Computed values

Sn3S2Se4 (space group P3m1) (-1% uniaxial strain along [0001]) was studied in r²SCAN+D3(BJ) (remark: without LO-TO splitting), where its highest phonon wavenumber at q = 0 (without LO–TO splitting) equals 324 cm⁻¹. Within HISS+SOC, SrLiSb (space group P-6m2, hexagonal) (remark: without LO-TO splitting) is found to have a highest phonon wavenumber at q = 0 (without LO–TO splitting) of 386 cm⁻¹. Within MACE-MPA-0 (machine-learned potential), MgTlO6I (space group P312, trigonal) (at 8 GPa) (remark: without LO-TO splitting) is found to have a highest phonon wavenumber at q = 0 (without LO–TO splitting) of 678 cm⁻¹. Within r²SCAN, Y2CF2 (space group P-3m1, trigonal) (remark: without LO-TO splitting) is found to have a highest phonon wavenumber at q = 0 (without LO–TO splitting) of 550 cm⁻¹. Lu2SbO2 (space group I4/mmm, tetragonal) was studied in PBEsol (remark: without LO-TO splitting), where its highest phonon wavenumber at q = 0 (without LO–TO splitting) equals 575 cm⁻¹. ordered In0.75Al0.25As (space group P3m1, trigonal) was studied in HSE06 (remark: without LO-TO splitting), where its highest phonon wavenumber at q = 0 (without LO–TO splitting) equals 356 cm⁻¹. Within PET-MAD-S 1.6 (machine-learned potential), RbK2F3 (space group Immm) (remark: without LO-TO splitting) is found to have a highest phonon wavenumber at q = 0 (without LO–TO splitting) of 313 cm⁻¹. Within MACE-MPA-0+D3(BJ) (machine-learned potential), K2SnGeBr6 (space group R3, rhombohedral) (remark: without LO-TO splitting) is found to have a highest phonon wavenumber at q = 0 (without LO–TO splitting) of 170 cm⁻¹. Within PBEsol, Al7PSb6 (space group I-4m2, tetragonal) (remark: without LO-TO splitting) is found to have a highest phonon wavenumber at q = 0 (without LO–TO splitting) of 371 cm⁻¹. AgCuSn (space group Amm2, orthorhombic) was studied in PET-OMat-S (machine-learned potential) (remark: without LO-TO splitting), where its highest phonon wavenumber at q = 0 (without LO–TO splitting) equals 166 cm⁻¹. Li3H3I2ClBr3 (space group Cm, monoclinic) ((001)-plane biaxial strain: +0.5%) was studied in PBEsol (remark: without LO-TO splitting), where its highest phonon wavenumber at q = 0 (without LO–TO splitting) equals 2387 cm⁻¹. Within PBEsol, Fe7Al2 (space group P-3m1, trigonal) ((0001)-plane biaxial strain: +2.4%) (remark: without LO-TO splitting) is found to have a highest phonon wavenumber at q = 0 (without LO–TO splitting) of 358 cm⁻¹. HfZrGe2As2 (space group P4mm) was studied in optB88-vdW (remark: without LO-TO splitting), where its highest phonon wavenumber at q = 0 (without LO–TO splitting) equals 217 cm⁻¹. Within PBE0, Ca2Zr3O8 (space group C2/m, monoclinic) (remark: without LO-TO splitting) is found to have a highest phonon wavenumber at q = 0 (without LO–TO splitting) of 655 cm⁻¹. magnesium indium selenide (MgIn2Se4) (space group P-42m, tetragonal) was studied in PET-MAD-S 1.6 (machine-learned potential) (remark: without LO-TO splitting), where its highest phonon wavenumber at q = 0 (without LO–TO splitting) equals 293 cm⁻¹. Li4Pd4Ge (space group I4/mmm, tetragonal) was studied in r²SCAN (remark: without LO-TO splitting), where its highest phonon wavenumber at q = 0 (without LO–TO splitting) equals 440 cm⁻¹.